First-principles data

[LAK on r2SCAN geometries] amorphous In-Ga-Zn oxide (In:Ga:Zn = 1:3:2), O atom (bonded to 2 Ga and 1 Zn at 1.83 to 2.00 Å), defect-free, quenched sample 2 (remark: such values missed their lab check; a learned potential made the glass): quadrupole coupling C_Q of ¹⁷O = 5.00 MHz
[detailed balance with unit sticking on r2SCAN+rVV10//rev-vdW-DF2] CH₂NH(ads) on the mixed Mo–Si termination of tetragonal MoSi₂(110) (remark: the same calculation in rev-vdW-DF2 missed its lab check on binding energies): log10 of the desorption rate constant in s⁻¹ (200 °C) = -6.8, log10 of the desorption rate constant in s⁻¹ (300 °C) = -2.4, log10 of the desorption rate constant in s⁻¹ (400 °C) = 0.6
[r2SCAN ΔSCF on r2SCAN+rVV10 geometries] dried non-crystalline SiO₂ with strained, surface-exposed Si and free OH at an areal density of 1.4 nm⁻², C atom (bonded to 3 H and C) of intact adsorbed EtCOOH, surface coverage 0.69 nm⁻² (remark: not checked against measurements; one small patch, and a learned potential made the glass; the surface is metastable, as it has a lower form; at best metastable, as a reacted form is lower): core-level C 1s binding-energy shift (relative to C bonded to 3 H and C in gaseous EtCOOH) = 0.45 eV, initial-state part of the C 1s shift (relative to C bonded to 3 H and C in gaseous EtCOOH) = 1.33 eV, final-state (screening) part of the C 1s shift (relative to C bonded to 3 H and C in gaseous EtCOOH) = -0.88 eV
[r2SCAN+rVV10 with HSE06 band edges + a hydrogenic model with r2SCAN's band mass] 3R-InSe, Mg interstitial, under the most favourable growth conditions for the dopant, Δμ_Mg = -1.64 eV relative to the elemental phase (remark: a lower state may be missing; not converged with the cell's size; not checked against measurements): formation energy with Fermi level at valence band top (charge 0) = 2.02 eV